DFT results

With rev-vdW-DF2, we obtain for an adlayer of Cp on Ir(111) (1.61 nm² cell) (remark: not checked against measurements; at best metastable in rev-vdW-DF2; a forced packing, past saturation) a mean energy of formation per adsorbate from CH4(g) and H2(g) at 5.0 per nm² of 5.85 eV. With rev-vdW-DF2, we obtain for an adlayer of CH on Si-terminated C54-TiSi2(111) (1.36 nm² cell) (remark: not checked against measurements; the surface itself rearranges) a mean energy of formation per adsorbate from CH4(g) and H2(g) at 5.1 per nm² of 1.10 eV, a mean energy of formation per adsorbate from CH4(g) and H2(g) at 8.8 per nm² of 1.30 eV, a mean energy of formation per adsorbate from CH4(g) and H2(g) at 11.0 per nm² of 1.38 eV and a mean energy of formation per adsorbate from CH4(g) and H2(g) at 11.7 per nm² of 1.50 eV. With RPBE//rev-vdW-DF2, we obtain for an adlayer of Cp on Mo(111) (1.55 nm² cell) (remark: not checked against measurements) a mean energy of formation per adsorbate from CH4(g) and H2(g) at 0.6 per nm² of 5.16 eV, a mean energy of formation per adsorbate from CH4(g) and H2(g) at 1.3 per nm² of 5.48 eV, a mean energy of formation per adsorbate from CH4(g) and H2(g) at 1.9 per nm² of 5.62 eV, a mean energy of formation per adsorbate from CH4(g) and H2(g) at 2.6 per nm² of 5.86 eV, a mean energy of formation per adsorbate from CH4(g) and H2(g) at 3.9 per nm² of 6.28 eV and a mean energy of formation per adsorbate from CH4(g) and H2(g) at 4.5 per nm² of 6.66 eV. Calculations on the CHC adsorbate layer on the Si termination of hexagonal MoSi2(10-11) (in-plane cell area 1.07 nm²) with rev-vdW-DF2 (remark: not checked against measurements; lies above a mixture of thinner and denser layers in rev-vdW-DF2) yield a mean energy of formation per adsorbate from CH4(g) and H2(g) at 5.6 per nm² of 2.93 eV. Calculations on an adlayer of atomic O on Ru(10-15) (1.35 nm² cell) with optB88-vdW//rev-vdW-DF2 (remark: the surface itself rearranges) yield an E_form per adsorbate (mean, 21.4 nm⁻², O2(g) reference) of -1.82 eV. With RPBE//rev-vdW-DF2, we obtain for adsorbed layer of F atoms on Si-terminated CoSi2(111) (in-plane cell area 1.12 nm²) (remark: not checked against measurements; the surface itself rearranges) an E_form per adsorbate (mean, 13.5 nm⁻², F2(g) reference) of -3.48 eV. With r²SCAN+rVV10//rev-vdW-DF2, we obtain for CN on Rh(211) (in-plane cell area 1.07 nm²) (remark: the slab's lower magnetic state isn't used) an integral formation energy per adsorbate at 9.4 nm⁻² coverage, vs. CH4(g), NH3(g) and H2(g) of 2.44 eV, an integral formation energy per adsorbate at 10.3 nm⁻² coverage, vs. CH4(g), NH3(g) and H2(g) of 2.55 eV and an integral formation energy per adsorbate at 11.2 nm⁻² coverage, vs. CH4(g), NH3(g) and H2(g) of 2.76 eV.